Relaxed structures from a DFT study of In on Ga's site next to interstitial H in GaN (P63mc)

They can include metastable forms and reference structures, such as a clean host or a free molecule. Learned potentials proposed many of the starting structures, and made any amorphous part.

A periodic cell (Ga77HInN78, charge -1), relaxed in HSE06:
157
Lattice="11.1438 -2.7574 5.1846 -1.592 -8.2721 10.3692 6.3679 -5.5148 -10.3692" pbc="T T T"
N 7.961 -6.43 -8.424
Ga 6.37 -7.343 -7.785
N 12.713 -7.358 -5.825
N 6.368 -7.347 -5.832
N 9.545 -7.349 -5.83
N 4.755 -4.613 -5.773
Ga 6.374 -9.186 -5.205
Ga 4.778 -6.448 -5.164
Ga 7.957 -6.439 -5.172
Ga 11.134 -6.438 -5.181
N 6.384 -9.186 -3.267
N 9.573 -9.179 -3.258
N 12.738 -9.191 -3.234
N 15.912 -9.196 -3.231
N 4.782 -6.45 -3.214
N 7.958 -6.44 -3.22
N 11.141 -6.434 -3.229
N 3.184 -3.684 -3.218
N 6.366 -3.679 -3.226
Ga 4.77 -10.074 -2.647
Ga 7.979 -10.102 -2.624
Ga 11.145 -10.108 -2.593
Ga 14.326 -10.113 -2.594
Ga 6.374 -7.373 -2.564
Ga 9.552 -7.354 -2.589
Ga 12.729 -7.353 -2.591
Ga 4.78 -4.607 -2.589
Ga 7.958 -4.599 -2.592
Ga 15.885 -7.374 -2.537
N 4.716 -9.924 -0.753
N 8.043 -10.067 -0.709
N 11.169 -10.106 -0.64
N 14.332 -10.107 -0.644
N 6.385 -7.375 -0.617
N 3.16 -7.31 -0.639
N 9.566 -7.336 -0.637
N 12.736 -7.349 -0.636
N 4.79 -4.614 -0.636
N 7.962 -4.597 -0.638
N 11.146 -4.594 -0.649
N 3.214 -1.883 -0.638
In 4.838 -11.914 0.009
Ga 7.895 -11.895 0.03
Ga 11.135 -11.947 0.001
Ga 14.316 -11.946 -0.021
Ga 6.386 -9.281 0.031
Ga 9.577 -9.179 -0.014
Ga 12.745 -9.189 0.002
Ga 4.793 -6.457 -0.002
Ga 7.957 -6.442 0.002
Ga 11.147 -6.427 0.001
Ga 14.322 -6.434 0.018
Ga 3.2 -3.701 -0.002
Ga 6.37 -3.678 -0.003
Ga 9.553 -3.68 -0.01
Ga 1.62 -0.969 -0.018
H 6.404 -11.01 0.68
N 14.307 -11.934 1.916
N 3.19 -9.191 1.946
N 9.549 -9.194 1.949
N 9.556 -3.682 1.94
N 9.558 -14.713 1.955
N 8.007 -11.976 2.015
N 11.154 -11.948 1.958
N 12.733 -9.186 1.955
N 6.37 -9.139 2.016
N 1.59 -6.432 1.954
N 4.774 -6.426 1.955
N 7.966 -6.425 1.959
N 11.142 -6.437 1.955
N 3.186 -3.676 1.952
N 6.373 -3.678 1.952
N 4.734 -11.973 2.154
Ga 6.382 -12.863 2.625
Ga 9.576 -12.88 2.611
Ga 12.742 -12.866 2.587
Ga 4.788 -10.1 2.626
Ga 7.949 -10.118 2.594
Ga 11.139 -10.111 2.589
Ga 14.322 -10.11 2.595
Ga 3.189 -7.354 2.584
Ga 9.548 -7.358 2.59
Ga 12.732 -7.352 2.596
Ga 6.37 -7.327 2.613
Ga 1.593 -4.591 2.582
Ga 4.777 -4.594 2.587
Ga 7.966 -4.594 2.591
Ga 11.145 -4.596 2.585
Ga 3.184 -1.832 2.585
Ga 6.369 -1.841 2.589
N 14.227 -15.681 4.504
N 12.725 -12.868 4.544
N 1.602 -10.116 4.541
N 11.138 -10.109 4.547
N 3.187 -7.354 4.537
N 9.546 -7.358 4.547
N 12.728 -7.344 4.549
N 1.597 -4.591 4.529
N 4.776 -4.598 4.54
N 7.948 -4.613 4.545
N 11.135 -4.605 4.542
N 6.376 -12.876 4.582
N 9.56 -12.874 4.569
N 4.772 -10.099 4.583
N 7.957 -10.111 4.559
N 6.362 -7.344 4.569
Ga 12.711 -14.712 5.182
Ga 4.771 -11.952 5.181
Ga 7.964 -11.95 5.191
Ga 11.144 -11.948 5.189
Ga 14.302 -11.904 5.167
Ga 3.181 -9.184 5.198
Ga 6.367 -9.187 5.192
Ga 9.546 -9.195 5.184
Ga 12.721 -9.176 5.185
Ga 1.599 -6.429 5.164
Ga 4.769 -6.431 5.191
Ga 7.955 -6.439 5.19
Ga 11.135 -6.434 5.181
Ga 3.19 -3.671 5.169
Ga 6.365 -3.68 5.181
Ga 9.535 -3.691 5.18
N 12.726 -14.711 7.141
N 7.961 -11.948 7.146
N 11.15 -11.948 7.143
N 6.367 -9.192 7.147
N 9.552 -9.192 7.139
N 1.605 -6.427 7.102
N 4.769 -6.432 7.143
N 7.958 -6.438 7.143
N 11.141 -6.431 7.136
N 3.178 -9.184 7.15
Ga 0.029 -7.381 7.722
Ga 9.554 -12.869 7.771
Ga 12.748 -12.872 7.771
Ga 1.593 -10.116 7.782
Ga 4.771 -10.111 7.778
Ga 7.959 -10.11 7.778
Ga 11.144 -10.11 7.774
Ga 6.359 -7.353 7.774
Ga 9.552 -7.353 7.774
Ga 3.172 -7.342 7.802
N 0.132 -7.502 9.616
N 4.774 -10.11 9.731
N 7.961 -10.109 9.731
N 11.145 -10.111 9.726
N 6.362 -7.353 9.722
N 9.551 -7.352 9.725
N 3.178 -7.335 9.749
Ga 11.149 -11.958 10.347
Ga 3.18 -9.175 10.367
Ga 6.363 -9.189 10.36
Ga 9.553 -9.191 10.367
N 11.147 -11.981 12.285
N 6.362 -9.188 12.311
N 9.556 -9.191 12.322
Ga 7.95 -10.115 12.942

A periodic cell (Ga77HInN78, net moment 1 μB), relaxed in HSE06:
157
Lattice="11.1438 -2.7574 5.1846 -1.592 -8.2721 10.3692 6.3679 -5.5148 -10.3692" pbc="T T T"
N 7.955 -6.429 -8.413
Ga 6.367 -7.353 -7.78
N 6.372 -7.353 -5.821
N 9.56 -7.353 -5.832
N 12.736 -7.358 -5.823
N 4.786 -4.592 -5.827
Ga 6.37 -9.21 -5.219
Ga 9.544 -9.183 -5.17
Ga 4.774 -6.428 -5.2
Ga 7.977 -6.421 -5.22
Ga 11.149 -6.434 -5.191
N 6.366 -9.222 -3.277
N 7.988 -6.418 -3.278
N 9.544 -9.187 -3.215
N 12.738 -9.19 -3.219
N 15.92 -9.19 -3.229
N 4.765 -6.426 -3.227
N 11.159 -6.428 -3.238
N 3.175 -3.669 -3.244
N 6.38 -3.672 -3.245
Ga 6.376 -7.356 -2.752
Ga 4.774 -10.112 -2.607
Ga 7.958 -10.136 -2.596
Ga 11.143 -10.113 -2.595
Ga 14.329 -10.11 -2.591
Ga 12.745 -7.351 -2.593
Ga 15.923 -7.35 -2.596
Ga 9.577 -7.338 -2.599
Ga 4.775 -4.562 -2.611
Ga 7.964 -4.595 -2.605
H 7.729 -8.138 -1.251
N 6.894 -7.656 -0.892
N 3.044 -7.415 -0.69
N 4.763 -4.441 -0.689
N 6.362 -12.865 -0.636
N 7.993 -10.176 -0.629
N 4.764 -10.116 -0.647
N 11.157 -10.119 -0.642
N 14.334 -10.11 -0.639
N 12.763 -7.353 -0.645
N 9.629 -7.348 -0.63
N 7.967 -4.586 -0.644
N 11.153 -4.592 -0.639
N 3.166 -1.807 -0.636
Ga 4.767 -11.957 -0.004
Ga 7.981 -11.99 0.002
Ga 11.152 -11.955 -0.002
Ga 14.333 -11.952 -0.012
Ga 6.372 -9.295 0.032
Ga 9.577 -9.206 0.006
Ga 12.739 -9.189 -0.01
In 4.817 -6.457 0.019
Ga 8.054 -6.388 0.035
Ga 11.191 -6.428 0.007
Ga 14.338 -6.429 -0.007
Ga 6.374 -3.654 0.004
Ga 3.164 -3.639 0
Ga 1.579 -0.91 0.002
N 14.327 -11.958 1.937
N 4.775 -11.942 1.949
N 12.723 -9.184 1.938
N 9.555 -14.708 1.952
N 7.965 -11.955 1.954
N 11.146 -11.95 1.952
N 3.177 -9.188 1.956
N 6.366 -9.193 1.964
N 9.549 -9.191 1.955
N 1.581 -6.436 1.956
N 7.961 -6.434 1.966
N 11.149 -6.431 1.96
N 3.181 -3.669 1.955
N 6.364 -3.675 1.961
N 9.548 -3.68 1.954
N 4.745 -6.417 2.163
Ga 6.368 -12.86 2.583
Ga 9.557 -12.871 2.592
Ga 12.736 -12.871 2.592
Ga 4.765 -10.106 2.598
Ga 7.964 -10.117 2.595
Ga 11.142 -10.112 2.592
Ga 14.298 -10.123 2.571
Ga 3.151 -7.363 2.641
Ga 6.365 -7.352 2.622
Ga 9.561 -7.355 2.598
Ga 12.739 -7.353 2.594
Ga 1.596 -4.598 2.588
Ga 4.768 -4.564 2.643
Ga 7.954 -4.59 2.602
Ga 11.142 -4.595 2.594
Ga 3.184 -1.833 2.586
Ga 6.371 -1.836 2.593
N 14.324 -15.631 4.544
N 6.373 -12.857 4.53
N 9.55 -12.871 4.544
N 12.72 -12.889 4.544
N 1.592 -10.109 4.544
N 4.772 -10.106 4.548
N 7.948 -10.113 4.546
N 11.107 -10.114 4.543
N 9.549 -7.352 4.55
N 12.731 -7.351 4.549
N 1.602 -4.603 4.541
N 11.138 -4.595 4.548
N 3.166 -7.366 4.587
N 6.377 -7.359 4.572
N 4.773 -4.576 4.59
N 7.955 -4.595 4.553
Ga 12.731 -14.715 5.183
Ga 11.14 -11.951 5.181
Ga 14.302 -11.963 5.184
Ga 4.785 -11.944 5.175
Ga 7.963 -11.949 5.182
Ga 3.179 -9.2 5.201
Ga 6.364 -9.194 5.193
Ga 9.533 -9.192 5.184
Ga 12.69 -9.194 5.185
Ga 1.585 -6.437 5.195
Ga 4.771 -6.434 5.177
Ga 7.96 -6.433 5.192
Ga 11.14 -6.432 5.185
Ga 6.369 -3.672 5.201
Ga 9.548 -3.679 5.186
N 12.74 -14.706 7.136
N 7.965 -11.947 7.137
N 11.144 -11.947 7.136
N 3.184 -9.203 7.15
N 6.368 -9.193 7.143
N 9.545 -9.192 7.136
N 1.59 -6.449 7.144
N 4.774 -6.435 7.138
N 7.96 -6.431 7.142
N 11.144 -6.434 7.14
Ga 9.557 -12.864 7.775
Ga 12.733 -12.869 7.775
Ga 1.586 -10.108 7.782
Ga 4.781 -10.113 7.783
Ga 7.958 -10.11 7.778
Ga 11.135 -10.11 7.776
Ga -0.005 -7.357 7.78
Ga 3.19 -7.362 7.776
Ga 6.367 -7.352 7.773
Ga 9.549 -7.356 7.768
N 4.796 -10.095 9.734
N 7.964 -10.108 9.731
N 11.141 -10.109 9.73
N 3.203 -7.372 9.728
N 9.55 -7.36 9.716
N 6.376 -7.35 9.726
Ga 7.972 -11.94 10.368
Ga 11.148 -11.944 10.37
Ga 3.192 -9.201 10.366
Ga 6.377 -9.182 10.369
Ga 9.553 -9.192 10.367
N 11.14 -11.948 12.323
N 6.37 -9.192 12.322
N 9.55 -9.196 12.322
Ga 7.958 -10.112 12.96

A periodic cell (Ga77HInN78, charge +1), relaxed in HSE06:
157
Lattice="11.1438 -2.7574 5.1846 -1.592 -8.2721 10.3692 6.3679 -5.5148 -10.3692" pbc="T T T"
N 7.96 -6.435 -8.413
Ga 6.369 -7.354 -7.776
N 9.554 -7.357 -5.828
N 12.728 -7.363 -5.822
N 6.366 -7.35 -5.812
N 4.777 -4.588 -5.823
Ga 6.37 -9.205 -5.212
Ga 9.549 -9.189 -5.179
Ga 4.763 -6.423 -5.206
Ga 7.972 -6.424 -5.212
Ga 11.143 -6.435 -5.189
N 6.362 -9.201 -3.251
N 7.967 -6.422 -3.251
N 9.543 -9.186 -3.222
N 12.733 -9.191 -3.221
N 15.921 -9.193 -3.224
N 4.747 -6.416 -3.224
N 11.146 -6.43 -3.234
N 3.171 -3.663 -3.245
N 6.381 -3.665 -3.245
Ga 6.351 -7.342 -2.763
Ga 4.767 -10.115 -2.605
Ga 7.958 -10.122 -2.603
Ga 11.14 -10.11 -2.593
Ga 14.327 -10.109 -2.591
Ga 12.736 -7.352 -2.596
Ga 15.917 -7.354 -2.594
Ga 9.563 -7.343 -2.604
Ga 7.963 -4.585 -2.602
Ga 4.775 -4.548 -2.634
H 7.451 -7.977 -1.033
N 6.601 -7.485 -0.736
N 3.084 -7.438 -0.698
N 4.802 -4.467 -0.696
N 6.364 -12.863 -0.636
N 4.75 -10.128 -0.642
N 7.958 -10.117 -0.636
N 11.137 -10.107 -0.64
N 14.323 -10.107 -0.636
N 12.74 -7.351 -0.645
N 9.561 -7.345 -0.635
N 7.966 -4.564 -0.639
N 11.145 -4.592 -0.638
N 3.178 -1.817 -0.64
Ga 4.759 -11.975 0.002
Ga 7.969 -11.967 -0.002
Ga 14.33 -11.951 -0.015
Ga 11.146 -11.946 -0.002
Ga 9.561 -9.196 0.014
Ga 12.728 -9.187 -0.012
In 4.767 -6.43 -0.012
Ga 11.168 -6.428 0.001
Ga 14.325 -6.426 -0.011
Ga 3.177 -3.643 -0.005
Ga 6.389 -3.619 0.006
Ga 1.586 -0.914 0.002
Ga 6.334 -9.343 0.072
Ga 8.077 -6.329 0.074
N 14.323 -11.963 1.937
N 12.716 -9.185 1.939
N 1.601 -6.441 1.949
N 3.195 -3.683 1.949
N 9.552 -14.707 1.951
N 4.773 -11.949 1.954
N 7.96 -11.949 1.95
N 11.14 -11.949 1.952
N 3.18 -9.195 1.953
N 6.361 -9.201 1.981
N 9.543 -9.188 1.96
N 7.966 -6.425 1.983
N 11.144 -6.432 1.954
N 6.37 -3.676 1.957
N 9.552 -3.677 1.956
N 4.798 -6.448 2.076
Ga 14.286 -10.131 2.548
Ga 6.369 -12.867 2.586
Ga 9.551 -12.871 2.591
Ga 12.727 -12.875 2.587
Ga 4.758 -10.119 2.613
Ga 7.967 -10.122 2.609
Ga 11.136 -10.114 2.591
Ga 3.172 -7.37 2.625
Ga 6.394 -7.368 2.645
Ga 9.568 -7.356 2.611
Ga 12.738 -7.352 2.588
Ga 1.601 -4.601 2.587
Ga 4.784 -4.579 2.627
Ga 7.962 -4.576 2.618
Ga 11.145 -4.593 2.595
Ga 3.187 -1.84 2.587
Ga 6.367 -1.833 2.595
N 14.319 -15.637 4.546
N 6.37 -12.861 4.537
N 9.544 -12.872 4.543
N 12.709 -12.896 4.54
N 1.59 -10.105 4.543
N 11.122 -10.117 4.543
N 12.748 -7.359 4.545
N 1.599 -4.6 4.541
N 11.145 -4.598 4.549
N 4.773 -10.106 4.554
N 7.956 -10.112 4.553
N 3.181 -7.358 4.567
N 6.382 -7.359 4.578
N 9.558 -7.353 4.556
N 4.775 -4.592 4.569
N 7.958 -4.596 4.561
Ga 12.724 -14.724 5.185
Ga 11.132 -11.956 5.182
Ga 14.284 -11.994 5.187
Ga 4.782 -11.945 5.175
Ga 7.961 -11.95 5.186
Ga 3.179 -9.195 5.196
Ga 6.368 -9.197 5.2
Ga 9.544 -9.193 5.19
Ga 12.701 -9.201 5.18
Ga 1.59 -6.436 5.188
Ga 4.777 -6.436 5.19
Ga 7.969 -6.433 5.201
Ga 11.152 -6.435 5.188
Ga 6.366 -3.677 5.199
Ga 9.552 -3.684 5.192
N 12.735 -14.708 7.138
N 7.962 -11.946 7.14
N 11.143 -11.948 7.135
N 3.183 -9.192 7.145
N 6.372 -9.189 7.146
N 9.555 -9.192 7.139
N 1.589 -6.437 7.142
N 4.775 -6.432 7.142
N 7.965 -6.431 7.148
N 11.152 -6.436 7.142
Ga 9.553 -12.864 7.776
Ga 12.728 -12.871 7.776
Ga 1.586 -10.1 7.776
Ga 4.78 -10.1 7.777
Ga 7.964 -10.106 7.778
Ga 11.145 -10.111 7.776
Ga -0.004 -7.353 7.778
Ga 3.186 -7.353 7.776
Ga 9.556 -7.355 7.772
Ga 6.369 -7.349 7.776
N 4.789 -10.076 9.729
N 7.966 -10.097 9.731
N 11.146 -10.108 9.729
N 9.553 -7.354 9.723
N 3.189 -7.35 9.728
N 6.369 -7.342 9.727
Ga 7.98 -11.921 10.373
Ga 11.146 -11.944 10.369
Ga 3.186 -9.183 10.367
Ga 6.378 -9.172 10.369
Ga 9.558 -9.187 10.367
N 11.139 -11.944 12.322
N 6.367 -9.195 12.321
N 9.55 -9.192 12.323
Ga 7.958 -10.109 12.961

A periodic cell (Ga77HInN78, charge -1), relaxed in HSE06:
157
Lattice="11.1438 -2.7574 5.1846 -1.592 -8.2721 10.3692 6.3679 -5.5148 -10.3692" pbc="T T T"
N 7.95 -6.424 -8.411
Ga 6.362 -7.35 -7.781
N 6.371 -7.353 -5.828
N 12.738 -7.353 -5.822
N 9.56 -7.349 -5.833
N 4.789 -4.591 -5.83
Ga 6.365 -9.212 -5.224
Ga 9.539 -9.177 -5.161
Ga 4.775 -6.428 -5.197
Ga 7.977 -6.416 -5.224
Ga 11.149 -6.432 -5.189
N 6.361 -9.235 -3.297
N 7.997 -6.409 -3.297
N 9.539 -9.184 -3.208
N 12.737 -9.186 -3.216
N 15.915 -9.186 -3.231
N 4.77 -6.429 -3.234
N 11.165 -6.425 -3.238
N 3.177 -3.672 -3.241
N 6.375 -3.675 -3.244
Ga 6.382 -7.361 -2.741
Ga 4.774 -10.109 -2.608
Ga 7.95 -10.143 -2.583
Ga 11.139 -10.113 -2.595
Ga 14.326 -10.109 -2.591
Ga 9.58 -7.329 -2.586
Ga 12.746 -7.348 -2.587
Ga 15.923 -7.346 -2.598
Ga 4.774 -4.573 -2.586
Ga 7.961 -4.598 -2.605
H 7.923 -8.252 -1.404
N 7.1 -7.776 -1.023
N 4.765 -10.113 -0.652
N 3.027 -7.397 -0.679
N 4.739 -4.435 -0.677
N 6.357 -12.868 -0.634
N 8.003 -10.21 -0.616
N 11.164 -10.124 -0.641
N 14.335 -10.11 -0.641
N 12.774 -7.352 -0.641
N 9.664 -7.34 -0.618
N 7.967 -4.592 -0.649
N 11.156 -4.588 -0.637
N 3.156 -1.803 -0.631
Ga 7.982 -12.001 0.008
Ga 11.15 -11.958 -0.002
Ga 4.77 -11.943 -0.007
Ga 14.329 -11.949 -0.009
Ga 6.37 -9.227 0.009
Ga 9.577 -9.206 0.003
Ga 12.742 -9.189 -0.006
In 4.921 -6.515 0.022
Ga 7.992 -6.422 0.011
Ga 11.2 -6.425 0.015
Ga 14.344 -6.431 -0.001
Ga 6.359 -3.679 0.001
Ga 9.556 -3.679 -0.002
Ga 3.159 -3.645 0.005
Ga 1.572 -0.909 0.004
N 14.325 -11.953 1.938
N 4.772 -11.937 1.947
N 12.726 -9.183 1.94
N 9.554 -14.708 1.954
N 7.967 -11.961 1.961
N 11.146 -11.95 1.954
N 3.175 -9.182 1.958
N 6.372 -9.193 1.961
N 9.553 -9.193 1.956
N 1.564 -6.431 1.962
N 7.963 -6.439 1.964
N 11.154 -6.429 1.969
N 3.168 -3.657 1.96
N 6.359 -3.676 1.964
N 9.545 -3.68 1.954
N 4.708 -6.395 2.216
Ga 6.364 -12.854 2.583
Ga 9.558 -12.872 2.595
Ga 12.739 -12.866 2.596
Ga 4.768 -10.096 2.591
Ga 7.961 -10.115 2.588
Ga 11.144 -10.11 2.596
Ga 14.306 -10.116 2.595
Ga 3.141 -7.352 2.645
Ga 9.556 -7.354 2.592
Ga 12.74 -7.354 2.601
Ga 6.338 -7.337 2.594
Ga 1.592 -4.595 2.589
Ga 4.753 -4.559 2.649
Ga 7.948 -4.599 2.594
Ga 11.139 -4.595 2.597
Ga 3.18 -1.828 2.587
Ga 6.37 -1.84 2.592
N 14.323 -15.628 4.545
N 6.37 -12.851 4.527
N 9.551 -12.869 4.547
N 12.724 -12.883 4.548
N 1.59 -10.11 4.546
N 4.768 -10.105 4.546
N 7.943 -10.112 4.544
N 11.097 -10.11 4.546
N 9.543 -7.35 4.549
N 1.6 -4.601 4.541
N 3.152 -7.37 4.6
N 6.371 -7.358 4.566
N 12.718 -7.345 4.554
N 4.768 -4.561 4.604
N 7.95 -4.593 4.551
N 11.13 -4.592 4.551
Ga 12.733 -14.707 5.183
Ga 4.784 -11.942 5.178
Ga 7.962 -11.946 5.181
Ga 11.143 -11.945 5.182
Ga 14.313 -11.937 5.18
Ga 3.177 -9.201 5.205
Ga 6.359 -9.189 5.187
Ga 9.526 -9.19 5.182
Ga 12.692 -9.19 5.189
Ga 1.579 -6.435 5.2
Ga 4.764 -6.43 5.161
Ga 7.95 -6.433 5.184
Ga 11.131 -6.431 5.184
Ga 6.366 -3.667 5.203
Ga 9.541 -3.675 5.183
N 12.74 -14.703 7.137
N 7.965 -11.945 7.136
N 11.144 -11.944 7.139
N 6.362 -9.194 7.142
N 9.536 -9.191 7.136
N 1.587 -6.454 7.147
N 4.77 -6.435 7.134
N 7.954 -6.428 7.138
N 11.136 -6.431 7.14
N 3.182 -9.208 7.155
Ga 9.556 -12.862 7.778
Ga 12.735 -12.864 7.776
Ga 1.584 -10.114 7.789
Ga 4.777 -10.119 7.789
Ga 7.952 -10.111 7.779
Ga 11.127 -10.106 7.778
Ga -0.008 -7.358 7.784
Ga 3.188 -7.365 7.777
Ga 6.36 -7.351 7.77
Ga 9.541 -7.354 7.765
N 4.796 -10.105 9.738
N 7.961 -10.112 9.732
N 11.135 -10.107 9.733
N 3.207 -7.384 9.731
N 6.375 -7.353 9.725
N 9.542 -7.361 9.711
Ga 11.148 -11.942 10.372
Ga 3.191 -9.211 10.366
Ga 6.373 -9.187 10.37
Ga 9.546 -9.192 10.369
N 11.139 -11.95 12.326
N 6.368 -9.19 12.324
N 9.546 -9.198 12.322
Ga 7.955 -10.113 12.96

A periodic cell (Ga77HInN78, net moment 1 μB), relaxed in HSE06:
157
Lattice="11.1438 -2.7574 5.1846 -1.592 -8.2721 10.3692 6.3679 -5.5148 -10.3692" pbc="T T T"
N 7.96 -6.433 -8.42
Ga 6.366 -7.349 -7.783
N 9.543 -7.355 -5.828
N 12.704 -7.359 -5.83
N 6.366 -7.348 -5.829
N 4.762 -4.606 -5.792
Ga 6.375 -9.186 -5.2
Ga 4.773 -6.443 -5.175
Ga 7.958 -6.44 -5.176
Ga 11.128 -6.437 -5.185
N 6.382 -9.183 -3.253
N 9.559 -9.188 -3.24
N 12.735 -9.192 -3.236
N 15.914 -9.195 -3.235
N 4.777 -6.441 -3.225
N 7.962 -6.435 -3.227
N 11.14 -6.434 -3.233
N 3.183 -3.681 -3.226
N 6.368 -3.679 -3.231
Ga 4.776 -10.078 -2.635
Ga 7.967 -10.108 -2.61
Ga 11.145 -10.111 -2.596
Ga 14.324 -10.114 -2.596
Ga 6.373 -7.352 -2.591
Ga 9.552 -7.354 -2.592
Ga 12.729 -7.355 -2.594
Ga 15.887 -7.372 -2.552
Ga 4.778 -4.599 -2.594
Ga 7.961 -4.595 -2.597
N 6.5 -12.962 -0.711
N 7.982 -10.101 -0.661
N 4.762 -9.951 -0.711
N 11.152 -10.109 -0.642
N 14.328 -10.109 -0.644
N 12.735 -7.352 -0.64
N 3.169 -7.32 -0.641
N 6.384 -7.331 -0.639
N 9.557 -7.35 -0.639
N 4.785 -4.6 -0.641
N 7.966 -4.59 -0.644
N 11.147 -4.598 -0.647
N 3.206 -1.866 -0.641
Ga 7.994 -11.952 -0.011
In 4.778 -11.949 -0.017
Ga 11.16 -11.947 -0.001
Ga 14.327 -11.946 -0.014
Ga 6.384 -9.165 -0.01
Ga 9.562 -9.187 -0.005
Ga 12.739 -9.189 -0.003
Ga 4.78 -6.433 -0.005
Ga 7.97 -6.423 -0.002
Ga 11.146 -6.433 -0.002
Ga 14.321 -6.434 0.009
Ga 3.193 -3.692 -0.004
Ga 6.372 -3.677 -0.005
Ga 1.618 -0.957 -0.008
H 6.402 -11.013 0.921
N 9.55 -14.709 1.949
N 14.316 -11.938 1.932
N 3.186 -9.191 1.95
N 3.185 -3.678 1.95
N 6.369 -3.679 1.95
N 9.552 -3.689 1.937
N 7.978 -11.959 1.971
N 11.15 -11.947 1.954
N 6.369 -9.175 1.971
N 9.553 -9.192 1.951
N 12.733 -9.188 1.951
N 1.59 -6.433 1.953
N 4.775 -6.432 1.95
N 7.963 -6.433 1.952
N 11.143 -6.436 1.952
N 4.758 -11.96 2.119
Ga 6.383 -12.882 2.633
Ga 9.571 -12.877 2.599
Ga 12.74 -12.868 2.586
Ga 4.772 -10.092 2.633
Ga 7.968 -10.107 2.602
Ga 11.145 -10.11 2.59
Ga 14.323 -10.106 2.591
Ga 3.184 -7.351 2.587
Ga 9.552 -7.353 2.59
Ga 12.733 -7.352 2.593
Ga 6.369 -7.335 2.598
Ga 1.592 -4.593 2.584
Ga 4.776 -4.595 2.588
Ga 7.96 -4.598 2.588
Ga 11.144 -4.596 2.585
Ga 3.184 -1.841 2.588
Ga 6.364 -1.841 2.586
N 14.2 -15.697 4.492
N 12.735 -12.869 4.544
N 1.598 -10.115 4.541
N 11.141 -10.11 4.545
N 3.186 -7.355 4.539
N 9.55 -7.356 4.545
N 12.731 -7.345 4.546
N 1.595 -4.593 4.535
N 4.772 -4.6 4.54
N 7.941 -4.62 4.541
N 11.141 -4.594 4.542
N 6.378 -12.874 4.576
N 9.555 -12.869 4.551
N 4.774 -10.101 4.576
N 7.96 -10.111 4.553
N 6.364 -7.357 4.55
Ga 12.693 -14.713 5.179
Ga 4.773 -11.952 5.183
Ga 7.966 -11.948 5.194
Ga 11.145 -11.947 5.184
Ga 14.309 -11.908 5.177
Ga 3.179 -9.187 5.193
Ga 6.37 -9.191 5.194
Ga 9.552 -9.192 5.186
Ga 12.725 -9.178 5.184
Ga 1.598 -6.431 5.169
Ga 4.774 -6.435 5.182
Ga 7.955 -6.446 5.185
Ga 11.139 -6.432 5.181
Ga 3.185 -3.677 5.177
Ga 6.361 -3.682 5.179
Ga 9.525 -3.707 5.178
N 12.729 -14.71 7.136
N 7.964 -11.946 7.144
N 11.147 -11.949 7.138
N 3.182 -9.19 7.143
N 6.371 -9.193 7.145
N 9.554 -9.191 7.139
N 1.607 -6.429 7.116
N 4.779 -6.433 7.134
N 7.961 -6.438 7.138
N 11.142 -6.431 7.135
Ga 0.028 -7.372 7.734
Ga 9.555 -12.87 7.772
Ga 12.74 -12.871 7.772
Ga 1.594 -10.116 7.777
Ga 4.776 -10.113 7.773
Ga 7.964 -10.109 7.78
Ga 11.144 -10.111 7.776
Ga 3.19 -7.351 7.775
Ga 6.368 -7.354 7.773
Ga 9.554 -7.354 7.775
N 4.781 -10.113 9.725
N 7.966 -10.108 9.734
N 11.146 -10.111 9.731
N 3.216 -7.355 9.728
N 6.375 -7.353 9.722
N 9.556 -7.353 9.73
Ga 7.965 -11.951 10.357
Ga 11.147 -11.957 10.354
Ga 3.191 -9.194 10.363
Ga 6.367 -9.189 10.357
Ga 9.556 -9.19 10.372
N 11.147 -11.968 12.301
N 6.356 -9.187 12.307
N 9.554 -9.191 12.338
Ga 7.937 -10.124 12.927
